compound	symmetry	theory	result
chalcopyrite cadmium tin arsenide	-	r2SCAN+rVV10	interband contribution to ε2 at 3 eV 8.5; interband contribution to ε2 at 5 eV 12
wurtzite mercury sulfide	-	r2SCAN+rVV10	interband contribution to ε2 at 3 eV 4.6; interband contribution to ε2 at 5 eV 5.1
V6MoRu	Amm2	r²SCAN	interband contribution to ε2 at 0.5 eV 92; interband contribution to ε2 at 0.75 eV 62; interband contribution to ε2 at 1 eV 46; interband contribution to ε2 at 1.25 eV 41; interband contribution to ε2 at 1.5 eV 38; interband contribution to ε2 at 2 eV 30
La2Rh3PtGe4	P-4m2	r²SCAN	interband contribution to ε2 at 3 eV 11; interband contribution to ε2 at 5 eV 8.5
Sc5Mg4Ag	P4/mmm	r²SCAN	interband contribution to ε2 at 0.5 eV 40; interband contribution to ε2 at 0.75 eV 24; interband contribution to ε2 at 1 eV 18; interband contribution to ε2 at 1.25 eV 18; interband contribution to ε2 at 1.5 eV 19; interband contribution to ε2 at 2 eV 16
Ca2AlSn2	C2/m	r²SCAN	interband contribution to ε2 at 0.5 eV 39; interband contribution to ε2 at 0.75 eV 29; interband contribution to ε2 at 1 eV 23; interband contribution to ε2 at 1.25 eV 15; interband contribution to ε2 at 1.5 eV 18; interband contribution to ε2 at 2 eV 19
VNi2Pt	I4/mmm	r²SCAN	interband contribution to ε2 at 0.5 eV 61; interband contribution to ε2 at 0.75 eV 50; interband contribution to ε2 at 1 eV 49; interband contribution to ε2 at 1.25 eV 45; interband contribution to ε2 at 1.5 eV 49; interband contribution to ε2 at 2 eV 47
Sc2MgAl	Fm-3m	r²SCAN	interband contribution to ε2 at 0.5 eV 10; interband contribution to ε2 at 0.75 eV 34; interband contribution to ε2 at 1 eV 21; interband contribution to ε2 at 1.25 eV 27; interband contribution to ε2 at 1.5 eV 31; interband contribution to ε2 at 2 eV 20
FeCoGe4	Cmmm	r²SCAN	interband contribution to ε2 at 0.5 eV 5.8; interband contribution to ε2 at 0.75 eV 3.2; interband contribution to ε2 at 1 eV 3.4; interband contribution to ε2 at 1.25 eV 4.7; interband contribution to ε2 at 1.5 eV 9.0; interband contribution to ε2 at 2 eV 12
Zr2Fe2Ga	P4/mbm	r²SCAN	interband contribution to ε2 at 0.5 eV 72; interband contribution to ε2 at 0.75 eV 54; interband contribution to ε2 at 1 eV 41; interband contribution to ε2 at 1.25 eV 32; interband contribution to ε2 at 1.5 eV 27; interband contribution to ε2 at 2 eV 23
Sc5NiRh4	P4/mmm	r²SCAN	interband contribution to ε2 at 3 eV 7.2; interband contribution to ε2 at 5 eV 13
Sc3FeCo2	P4/mmm	r²SCAN	interband contribution to ε2 at 0.5 eV 16; interband contribution to ε2 at 0.75 eV 15; interband contribution to ε2 at 1 eV 22; interband contribution to ε2 at 1.25 eV 18; interband contribution to ε2 at 1.5 eV 14; interband contribution to ε2 at 2 eV 14
diyttrium carbide	Cmcm	r²SCAN	interband contribution to ε2 at 3 eV 7.5; interband contribution to ε2 at 5 eV 5.7
Sc2Zr5Al	Amm2	r²SCAN	interband contribution to ε2 at 3 eV 15; interband contribution to ε2 at 5 eV 7.0
Sc6BiP2S3	C2/m	r²SCAN	interband contribution to ε2 at 3 eV 8.9; interband contribution to ε2 at 5 eV 7.6
La2GaSn8	P4/mmm	r²SCAN	interband contribution to ε2 at 3 eV 12; interband contribution to ε2 at 5 eV 5.5
La3BiO	Pm-3m	r2SCAN+rVV10	interband contribution to ε2 at 0.5 eV 46; interband contribution to ε2 at 0.75 eV 27; interband contribution to ε2 at 1 eV 20; interband contribution to ε2 at 1.25 eV 18; interband contribution to ε2 at 1.5 eV 10; interband contribution to ε2 at 2 eV 6.8
Mg2NiRh	P4/mmm	r²SCAN	interband contribution to ε2 at 0.5 eV 45; interband contribution to ε2 at 0.75 eV 50; interband contribution to ε2 at 1 eV 40; interband contribution to ε2 at 1.25 eV 28; interband contribution to ε2 at 1.5 eV 21; interband contribution to ε2 at 2 eV 15
Ca5Ag4	C2/m	r²SCAN	interband contribution to ε2 at 0.5 eV 72; interband contribution to ε2 at 0.75 eV 40; interband contribution to ε2 at 1 eV 26; interband contribution to ε2 at 1.25 eV 17; interband contribution to ε2 at 1.5 eV 12; interband contribution to ε2 at 2 eV 7.5
Zr3MoRh2	P4/mmm	r²SCAN	interband contribution to ε2 at 0.5 eV 73; interband contribution to ε2 at 0.75 eV 59; interband contribution to ε2 at 1 eV 47; interband contribution to ε2 at 1.25 eV 37; interband contribution to ε2 at 1.5 eV 28; interband contribution to ε2 at 2 eV 24
Sc5CuZn4	P4/mmm	r²SCAN	interband contribution to ε2 at 0.5 eV 22; interband contribution to ε2 at 0.75 eV 7.5; interband contribution to ε2 at 1 eV 5.9; interband contribution to ε2 at 1.25 eV 13; interband contribution to ε2 at 1.5 eV 17; interband contribution to ε2 at 2 eV 14
Ca2MgZn3Si4	P-4m2	r²SCAN	interband contribution to ε2 at 3 eV 26; interband contribution to ε2 at 5 eV 6.9
Ca2Zn4InAl3	P-4m2	r²SCAN	interband contribution to ε2 at 0.5 eV 21; interband contribution to ε2 at 0.75 eV 19; interband contribution to ε2 at 1 eV 15; interband contribution to ε2 at 1.25 eV 12; interband contribution to ε2 at 1.5 eV 14; interband contribution to ε2 at 2 eV 22
ScTaC	Pmmn	r²SCAN	interband contribution to ε2 at 3 eV 9.4; interband contribution to ε2 at 5 eV 9.5